[r2SCAN] Ba2MgAu4Zn3 (P-4m2), neutral Ba vacancy, 30-atom cell: N(E) within ~0.4 eV of E_F = 0.447 states/eV per atom
[HSE06] h-Al₂Ti, Ru_{Al} center (site 1 of 3), 1/24 substitution: N(E) within ~0.4 eV of E_F = 0.397 states/eV per atom
[LDA] Ni3C (P6322): N(E) within ~0.4 eV of E_F = 0.699 states/eV per atom
[HSE06] Ga₅In₂GeP₂Sb₆ (P1), distant pair: N(E) within ~0.4 eV of E_F = 0.122 states/eV per atom
[PBEsol] Sr2Bi3 (Pnna): N(E) within ~0.4 eV of E_F = 0.326 states/eV per atom
[r2SCAN] ScY₄Se₄ (I4/m), La_{Y} center, 1/16 substitution: N(E) within ~0.4 eV of E_F = 0.639 states/eV per atom
[PBEsol] BiCa₂S (R3̄m), O_{S} center, 1/7 substitution: N(E) within ~0.4 eV of E_F = 0.198 states/eV per atom
[PBEsol] Sr4BiTe3 (Pm-3m), I substituting for Te, 1 in 12: N(E) within ~0.4 eV of E_F = 0.442 states/eV per atom
[SG4] InB4P5 (Cm), neutral P vacancy (next to 3 B), 30-atom cell: N(E) within ~0.4 eV of E_F = 0.119 states/eV per atom
[r2SCAN+SOC] ZrCuGa (Pnma): N(E) within ~0.4 eV of E_F = 0.643 states/eV per atom
[HSE06] Al₂Pd₉Ti (P4/mmm), neutral Vac_{Pd} center (site 2 of 4), cell size N_atoms = 48: N(E) within ~0.4 eV of E_F = 0.339 states/eV per atom
[vdW-DF-cx] Hf7ZrC2N2 (C2): N(E) within ~0.4 eV of E_F = 0.477 states/eV per atom
[HSE06] CrMo₃W₄C₈ (Amm2): N(E) within ~0.4 eV of E_F = 0.143 states/eV per atom
[rVV10] 1T-ZrTe₂ (P3̄m1), Pb_{Zr} center, 25% Pb doping: N(E) within ~0.4 eV of E_F = 0.557 states/eV per atom
[PBEsol] SnPd₅Se (P4/mmm), Pb_{Sn} center, 1/4 substitution: N(E) within ~0.4 eV of E_F = 0.572 states/eV per atom
[PBEsol] Ta₂NbTi₂C₅ (R3̄m), neutral Vac_{Ti} center, cell size N_atoms = 40: N(E) within ~0.4 eV of E_F = 0.294 states/eV per atom